compound & symmetry & system & method & remark & surface energy [J/m2] \\
\hline
orthorhombic Mg$_{2}$CdS$_{2}$Se & Cmc2$_{1}$ & (100) surface, thickness t = 6.2 Å & DFT-PBEsol & - & 0.58 \\
monoclinic titanium vanadium silicide (Ti$_{2}$V$_{3}$Si$_{4}$) & P2$_{1}$/c & (010) surface, thickness t = 12.8 Å & HISS & doubtful: it includes the strain energy of another functional's geometry & 2.77 \\
trigonal PtB (platinum monoboride) & P$\bar{3}$m1 & (11$\bar{2}$0) surface, thickness t = 4.6 Å & r²SCAN+SOC & doubtful: it includes the strain energy of another functional's geometry & 1.89 \\
trigonal GaBNP & P3m1 & (11$\bar{2}$0) surface, thickness t = 7.9 Å & PET-OMat-S (machine-learned potential) & - & 0.96 \\
tetragonal La-Ag-Cu compound La$_{4}$Ag$_{3}$Cu & P4/mmm & (110) surface, thickness t = 7.8 Å & DFT-PBEsol & - & 0.89 \\
orthorhombic V-Fe-Pt compound V$_{2}$FePt$_{3}$ & Cmmm & (010) surface, thickness t = 22.6 Å & DFT-r2SCAN & not the ground state; doubtful: the cells may be in different spin or electronic states, so their differences needn't come from the stated change & 2.48 \\
tetragonal magnesium cadmium oxide (MgCd$_{4}$O$_{5}$) & I4/m & (001) surface, thickness t = 9.2 Å & MACE-MPA-0 (machine-learned potential) & - & 0.54 \\
Fe3Ni4 & Immm & (110) surface, 10.1 Å film & DFT-r2SCAN & - & 2.22 \\